{"formula": "MgZnSiO4", "sg": "Imma", "xc": "DFT-PBE", "bulk modulus B [GPa]": 179}
{"formula": "rhombohedral BN", "case": "freestanding sheet, 3 monolayers", "xc": "DFT (LDA)", "remark": "doubtful", "conduction band minimum below the vacuum level [eV]": 1.8, "experiment": "BN (cubic, F-43m): electron affinity -0.3 eV"}
{"formula": "monoclinic CsH2AsO4", "sg": "P2_1/m, No. 11", "xc": "DFT-HSE06", "calculated energy band gap [eV]": 6.1}
{"formula": "rhombohedral AgInTe2(11-20) slab", "sg": "R3m, No. 160", "case": "4.6 Å thick", "xc": "DFT-PBEsol", "surface energy γ [J/m^2]": 0.2}
{"formula": "fluorite-type LuH2", "case": "V_{H}^0 defect, 24-atom host supercell", "xc": "DFT-PBEsol", "average DOS within approximately ±0.4 eV of the Fermi level [states/eV per atom]": 0.235}
{"formula": "Mn3Sn", "sg": "P63/mmc", "case": "(0001) surface, 8.6 Å film", "xc": "DFT-PBE", "magnetic moment [μ_B/atom]": 1.8}
{"formula": "trigonal InGa2As3", "sg": "P3m1, No. 156", "case": "C_{As} defect (site 5 of 6), 1 in every 18 substituted", "xc": "DFT-PBEsol", "remark": "doubtful: it includes the strain energy of another functional's geometry", "substitution energy E_sub [eV]": 2.4}
{"formula": "diaspore (HAlO2)", "sg": "Pnma", "case": "(010) surface, 4.3 Å film", "xc": "PBE0@PBE", "ionization potential (IP) [eV]": 10.3}